Calculated properties

Within derived from the RPA on the volume (on r²SCAN's orbitals), cubic ordered Mg0.75Hg0.25Te (P-43m) is found to have a density by the RPA of 4.84 g/cm³.
Within r²SCAN+U, Bi2WO6 (Aea2) is found to have a density of 9.23 g/cm³ and an energy above competing phases of -42 meV/atom. In the lab, Bi2WO6 (Pca21) shows a density of 9.5 g/cm³.
a tetragonal titanium tantalum germanide Ti2TaGe2(201) slab (P4/mbm) was studied in DFT-r2SCAN, where its work function equals 4.46 eV.
Within DFT-r2SCAN, trigonal Mg2Al2Se3S2 (P-3m1) is found to have a magnetic moment of 0.00 μB per atom.
Within DFT-r2SCAN, δ-FeAl3Si2 (Pbcn) is found to have a volume of 14.2 Å³ per atom.
orthorhombic barium neodymium copper oxide Ba4Nd2Cu6O13 (Fmmm) was studied in DFT-r2SCAN, where its volume equals 14.4 Å³ per atom.
AgMg2AlSe4 (I-42m) was studied in r²SCAN+rVV10, where its formation energy equals -1.08 eV per atom.
Within DFT-r2SCAN, tetragonal calcium tantalum oxide Ca3Ta5O15 (P4/mbm) is found to have a formation energy of -3.17 eV per atom.
Within DFT-HSE06, thortveitite-type In2Ge2O7 (C2/m) is found to have a strongest infrared line in HSE06 of 723 cm⁻¹, a strength of the strongest infrared line in HSE06 of 1639 km/mol per formula unit, a strength per volume of all the infrared lines in HSE06 of 52.42 km/mol per Å³, a share of the strongest infrared line in the strength of all, in HSE06 of 22 % and a highest vibration at Γ, without the longitudinal shift, in HSE06 of 1030 cm⁻¹.
Within DFT-r2SCAN, rhombohedral Co4GaSn3 intermetallic (R3) is found to have a shear modulus of 62 GPa and a Young's modulus of 162 GPa.
VO(SeO3) (P21/c) was studied in r²SCAN+U, where its shear modulus equals 34 GPa and its Young's modulus equals 87 GPa.
cubic ruthenium selenide RuSe2 (Pa-3) was studied in DFT-r2SCAN, where its bulk modulus equals 149 GPa.
ZnMn3O7 (R-3) was studied in DFT-r2SCAN, where its density equals 4.86 g/cm³, its energy above competing phases equals 27 meV/atom and its cohesive energy equals 4.76 eV/atom.
Within DFT-r2SCAN, hexagonal scandium cadmium nitride Sc2CdN (P63/mmc) is found to have a formation energy of -1.17 eV per atom.
an orthorhombic molybdenum iridium silicide MoIrSi(210) slab (Pnma) was studied in DFT-r2SCAN, where its surface energy equals 2.37 J/m².
Within optB86b-vdW, BaHg (Pm-3m) is found to have a volume of 35.0 Å³ per atom.
trigonal manganese cobalt germanide MnCo3Ge2 (P-3m1) was studied in DFT-r2SCAN, where its magnetic moment equals 1.01 μB per atom.
Within DFT-r2SCAN, tetragonal niobium iron phosphide Nb4FeP (P4/mcc) is found to have a volume of 15.8 Å³ per atom.
TaMn2 Laves phase was studied in DFT-r2SCAN, where its shear modulus equals 115 GPa and its Young's modulus equals 262 GPa.
Li2In(HPO4)(PO4) (P21) was studied in DFT-r2SCAN, where its density equals 3.53 g/cm³, its energy above competing phases equals -8 meV/atom and its cohesive energy equals 4.95 eV/atom.
Within DFT-HSE06, K8Sb2Se (Immm) is found to have a calculated least direct gap of 1.10 eV.
Ba2SiTe4 (P21/m) was studied in diffusion Monte Carlo on cohesion (with LDA's fixed nodes), where its cohesive energy by diffusion Monte Carlo equals 3.84 eV per atom.
Within DFT-r2SCAN, MnP-type NiSi is found to have a shear modulus of 92 GPa and a Young's modulus of 236 GPa. Experimentally, NiSi (Pnma) has a Young's modulus of 132 GPa (average for polycrystalline thin film).
Within DFT-HSE06, β-Ga2Se3 (Cc) is found to have a calculated band gap of 2.10 eV. In the lab, it shows a band gap of 2.04 eV (β, 77 K, indirect, electroabsorption).